Calculated properties

Formula & Case & Theory & Remark & Result \\
\hline
w-AlN:Y with Y at 33.3% of cation sites & (0001) film, ε$_{xx}$ = ε$_{yy}$ = +1%, single SQS cell (Al$_{32}$Y$_{16}$N$_{48}$) & r²SCAN+rVV10 & not checked against measurements & ε$_{11}$^S (static, ⊥ c) 10.52; static k value along c at fixed strain 14.33 \\
Si & Os interstitial, total magnetic moment 1 μB for q = +1 and 2 μB for q = 0 & r2SCAN & such values missed their lab check & emission bandwidth at 0 K for electron capture by a center of charge +1 0.05 eV; emission FWHM at 0 K for hole capture in charge state 0 0.05 eV \\